compound  case  theory  remark  migration barrier in the easiest direction minus the bulk's, plus the segregation energy [eV]
diffusion of the Si vacancy along the (103)[010] symmetric tilt grain boundary in C11b WSi2  -  PBEsol  not checked against measurements  -0.73
Ir_i diffusion along the Σ3 (112)[1-10] symmetric tilt boundary in IrAl (CsCl type)  -  PBEsol  not checked against measurements  -1.81
diffusion of the Si self-interstitial along the coincidence interface of tetragonal MoSi2(110) with two sheets of graphene  graphene strained by 2.1% and 1.8% to fit a 4:13 surface-cell match at 13.9° rotation  rev-vdW-DF2  the same calculation in r2SCAN missed its lab check; an idealized interface  -3.50